Task: estimate the DFT-r2SCAN result for (110) cleavage with H occupying interstitial sites on the fracture plane in InP [F-43m] (H sheet, 2.03 per nm² or 1 per 2 primitive cells of the plane, charge-balanced cell, separation between atomic planes 2.09 Å apart, outermost atoms In and P on either side) (remark: on a k-mesh that may miss the band edges).
Answer: computed E_g (rigid opening δ = 2.2 Å) 0.00 eV

Task: estimate the DFT-r2SCAN result for (0001) cleavage with H occupying interstitial sites on the fracture plane in SiC [P6₃mc] (4H polytype, 6.1 H per nm² or 1 per 2 primitive cells of the plane, neutral cell, cut between atomic planes 1.89 Å apart, with Si outermost on one side and C on the other, with H in the crystal before cleaving) (remark: on a k-mesh that may miss the band edges).
Answer: computed effective band gap counting any in-gap defect levels 0.00 eV